DFT results

PBE run on W2FeMnSi4 (space group Pmm2), 1/1 superlattice (remark: doubtful: it includes the strain energy of another functional's geometry) finished: formation energy per atom = -0.03 eV atom⁻¹
PBEsol run on Zn3Mg3S2Se4 (space group P-4m2), 1/1 superlattice finished: mean atomic volume = 23.1 Å^3/atom
PBE run on WHfN2 (space group P-6m2) finished: formation energy per atom = -0.78 eV atom⁻¹
SevenNet-0 (machine-learned potential) run on 2H-AlAuO2 finished: mean atomic volume = 11.5 Å^3/atom
LDA run on ordered In0.5Ga0.5S, sheet (remark: doubtful) finished: electron affinity χ = 4.66 eV
r2SCAN run on Pb2TlKI6 (space group Amm2), 1/1 superlattice finished: mean atomic volume = 42.6 Å^3/atom
PBEsol run on vacancy-ordered double perovskite cesium hexabromostannate(IV) (space group Fm-3m) finished: formation energy per atom = -1.41 eV atom⁻¹
PBEsol run on PtNiFe2B4 (space group Pm), 2/2 superlattice finished: mean atomic volume = 8.4 Å^3/atom
revPBE run on B4AsPSb2 (space group R3m), 1/1 superlattice finished: electron effective mass = 0.32 m_0
HSE06 run on WSSe, sheet, bilayer, one layer rotated by 180°, Se directly above S (remark: doubtful) finished: electron affinity χ = 4.46 eV
rev-vdW-DF2 run on GeBi2Te4, sheet finished: electron affinity χ = 4.36 eV
HSE06@PBE run on Cd2SeTe (space group P3m1) finished: calculated energy band gap = 0.83 eV
SevenNet-0 (machine-learned potential) run on ZnHgSTe (space group P3m1) finished: compression modulus = 44 GPa
PBEsol run on ZnMgCd4N4 (space group P4/mmm), 1/1 superlattice finished: mean atomic volume = 14.7 Å^3/atom
PBE run on Heusler Co2MnTi (space group Fm-3m) finished: DOS within ~0.4 eV of E_F = 0.559 states/eV per atom, degree of spin polarisation around E_F = 48.54 %, maximum site-projected spin moment = 3.114 μ_B
PET-OMat-S (machine-learned potential) run on BiSn2Ni3Sb (space group Cm), 1/1 superlattice finished: compression modulus = 91 GPa
PBEsol run on ZrTi2VSi4 (space group Pmmm) finished: mean atomic volume = 14.6 Å^3/atom
PBE+D3(BJ) run on niobium(IV) sulfide (NbS2), sheet, 2L, θ = 180°, S-over-hollow registry finished: lattice constant a = 3.304 Å, mean nearest-neighbor separation = 2.466 Å, vertical distance between the top and bottom atoms = 8.951 Å, spacing d between monolayer centers in the bilayer = 5.810 Å
PBE run on CrW2NbAsP (space group P4mm), 1/1 superlattice finished: ρ_calc = 11.24 g/cc, mean nearest-neighbor separation = 2.569 Å, lattice constant a = 3.213 Å, c-axis lattice parameter = 8.845 Å, P–neighbour distance averaged over the 14 closest atoms = 2.892 Å, As–neighbour distance averaged over the 14 closest atoms = 2.909 Å
PBEsol run on Sn4CuAgCo2 (space group P2/m) finished: Co–neighbour distance averaged over the 8 closest atoms = 2.585 Å
PBEsol run on Al2GaInSc2N6 (space group P4mm), 2/2 superlattice finished: mean atomic volume = 10.3 Å^3/atom
PBEsol run on PtVNi (space group P4/mmm), 2/2 superlattice finished: DOS within ~0.4 eV of E_F = 1.188 states/eV per atom, degree of spin polarisation around E_F = 2.00 %, maximum site-projected spin moment = 0.361 μ_B
PBEsol run on ordered Al0.5Ga0.5P (space group P-4m2), 4/4 superlattice finished: ρ_calc = 3.248 g/cc, mean nearest-neighbor separation = 2.361 Å, lattice constant a = 3.859 Å, c-axis lattice parameter = 21.79 Å, Al–neighbour distance averaged over the 4 closest atoms = 2.366 Å, Ga–neighbour distance averaged over the 4 closest atoms = 2.358 Å
PBE0@PBE run on Hf2SiGeO8 (space group Cmmm), 1/1 superlattice finished: calculated energy band gap = 4.20 eV